Computed values

[r2SCAN] La2Mg2Co in P4/mmm: permittivity at 633 nm (ε1) = -7.1, permittivity at 633 nm (ε2) = 11
[r2SCAN] YCo2SiP in I4mm: shear modulus = 103 GPa, Young's modulus = 254 GPa, Poisson ratio = 0.23, density = 6.25 g/cm³, hydrostatic bulk modulus = 154 GPa, universal anisotropy index = 0.14
[r2SCAN+U] GaTaVO6 in P4_2nm: energy above hull = 23 meV/atom, density = 7.00 g/cm³, formation energy with spin-orbit coupling = -2.655 eV/atom
[r2SCAN] BaCu3Sb2 in C2/m (remark: elastically unstable): elastic constant (C44) = 17.1 GPa, elastic constant (C55) = 31.5 GPa, elastic constant (C66) = 15.1 GPa, elastic constant (C15) = -16.5 GPa, elastic constant (C25) = 2.0 GPa, elastic constant (C35) = 5.9 GPa
[r2SCAN] TaCuSn2 in P4/nmm (remark: metallic, and in good metals electrons carry most of the heat): bulk over shear modulus = 2.86, longitudinal sound speed = 4.14 km/s, transverse sound speed = 2.02 km/s, mean sound speed = 2.27 km/s, Debye temperature = 255 K, minimum lattice thermal conductivity = 0.65 W/(m K)
[r2SCAN] La4N2S3 in C2/c: calculated least direct gap = 2.11 eV
[r2SCAN] Zr3Nb3Ru10B4 in Amm2: formation energy = -0.65 eV/atom
[r2SCAN+rVV10] KCuSnTe3 in P2_1/m: states at Fermi level with spin-orbit coupling = 0.12 per eV per atom
[r2SCAN+U] K4CoMo4O15 in P-1: electrons per atom (filled shells, O 2p) = 4.8, band centre from the valence band top (filled shells, O 2p) = -2.52 eV
[r2SCAN] Pd12CuGa3 in P4/mmm: absorption of a small sphere in water (400 to 700 nm) = 16 μm²/μm³, absorption of a small sphere in water (700 to 1350 nm) = 4.5 μm²/μm³
[r2SCAN+rVV10] Ca2GeTe4 in Pnma: formation energy = -1.05 eV/atom
[r2SCAN] Y2CuIn8 in P4/mmm: plasma frequency = 4.85 eV, rms Fermi velocity = 7.53 ×10⁵ m/s, resistivity times mean free path = 17.1 ×10⁻¹⁶ Ω m², lowest plasma frequency = 4.13 eV, highest plasma frequency = 5.17 eV, resistivity times mean free path along best axis = 15.6 ×10⁻¹⁶ Ω m²
[HSE06] C18H24Br4I2S8 in C2/m: calculated band gap = 0.90 eV
[r2SCAN] Ce6Os2Pb in C2/m: net spin moment (with spin-orbit coupling) = 3.93 μB per formula unit
[r2SCAN+rVV10] C9H18F3O3STe2 in P-1: electrons per atom (filled shells, F 2p) = 5.1, band centre from the valence band top (filled shells, F 2p) = -6.86 eV
[r2SCAN+U] CaMnTeO6 in P312: quadrupole coupling size (O) = 5.87 MHz, highest NQR line (O) = 1.58 MHz